According to DFT (PBEsol), CsRb2P (cesium rubidium phosphide) [Fm-3m, no. 225] (remark: doubtful) has an orientationally averaged electronic relative permittivity ε_r,∞ of 7.505 and a directionally averaged long-wavelength refractive index of 2.740.